Simulation summary

HSE run on PdSrP in P213, (001) slab, 12.7 Å thin film finished: density of states within about 0.2 eV of the Fermi level = 0.295 states/eV per atom
LDA+U+SOC run on SrMgZn, (001) film, about 8 Å thick (on the ordered crystal's own axes), with Eu for the outermost Sr finished: density of states within about 0.2 eV of the Fermi level = 0.792 states/eV per atom, largest spin moment on one atom = 6.752 μB, largest orbital moment on one atom, in size = 0.013 μB
r²SCAN+D3(BJ) run on InCaN in P4/nmm, (100) slab, 10.9 Å thin film finished: density of states within about 0.2 eV of the Fermi level = 0.145 states/eV per atom
HSE run on VB (vanadium monoboride) in Pnma finished: density of states within about 0.2 eV of the Fermi level = 0.195 states/eV per atom
rev-vdW-DF2 run on AlZr2Si2 in Immm, (100) slab, 7.7 Å thin film finished: density of states within about 0.2 eV of the Fermi level = 0.576 states/eV per atom
r²SCAN+SOC run on GaCuAuSc in F-43m finished: density of states within about 0.2 eV of the Fermi level = 0.350 states/eV per atom, mean Fermi velocity = 6.351 10⁵ m/s
r²SCAN run on Ti2PtNi2 in P4/mbm, (100) surface, 6.7 Å film finished: density of states within about 0.2 eV of the Fermi level = 0.705 states/eV per atom
LDA run on CuSe2, (10-10) film, about 10 Å thick, with Te for the outermost Se finished: density of states within about 0.2 eV of the Fermi level = 0.503 states/eV per atom